DFT results

Bi_4 on fully CH3-terminated Si(111) (one CH3 on each top Si atom), most stable configuration found, no reaction with the surface by rev-vdW-DF2 (remark: the same calculation in r2SCAN+rVV10 missed its lab check) -> −E_form per atom of the adsorbed cluster, relative to isolated adatoms (positive = stable) 2.18 eV, binding energy of one atom to the rest of the adsorbed cluster, relative to an isolated adatom (positive if bound) 3.63 eV, E_bind per atom, free-atom reference (positive = stable) 2.34 eV, splitting energy into 2-atom + 2-atom adsorbed clusters 2.96 eV